First-principles data

We ran r2SCAN on a (201)-oriented surface of V6InSb (Pm-3) and found that its work function is 4.10 eV. We ran r2SCAN+DMFT at 600 K with J = 0.5 eV and a fixed double counting on V3PdSb4 (Cmcm) (j: 0.5, double counting: fixed, bands: r2scan, kelvin: 600) and found that its share of the density of states projected onto magnetic ions at the poorer gap edge in dynamical mean-field theory (0 if there is no gap or a wide band sets it) is 0.00 %. When Al2HfSe5 (C2/m) is calculated with r2SCAN+rVV10, the mean atomic volume is 25.9 Å^3/atom. We ran HSE06 on CaSc2O4 (Pnma) and found that its calculated Eg^dir is 5.22 eV. We ran r2SCAN+rVV10 on W3S7 (P2) and found that its D_calc is 6.41 g/cm3, its formation energy ΔEcp relative to the most competing phases is 24 meV per atom and its E_coh is 5.47 eV atom⁻¹. When YZrO2N (P-3m1) is calculated with r2SCAN, the mean atomic volume is 12.8 Å^3/atom. When PdInF5 (C2/c) is calculated with r2SCAN, the D_calc is 5.15 g/cm3, the formation energy ΔEcp relative to the most competing phases is 87 meV per atom and the E_coh is 3.68 eV atom⁻¹. We ran r2SCAN on a (111)-oriented surface of MgAu (P42/mmc) and found that its work function is 3.95 eV.